Calculated properties

| Crystal | Case | Method | Remark | TS energy relative to separated reactants [eV] | Activation energy from the adsorbed state [eV] |
|---|---|---|---|---|---|
| bare W(110) | reaction [C4H11O3P]* + Mo(CO)6 → [C4H11O3P]Mo(CO)5* + CO at a full inhibitor layer of butylphosphonic acid (bound by BuPO3H2 → PC4H10O3* + ½ H2; 5.4 per nm²), 1.48 nm² cell | optB88-vdW//r2SCAN+rVV10 | not checked against measurements; from a constrained structure, not a true saddle | 4.87 | 5.55 |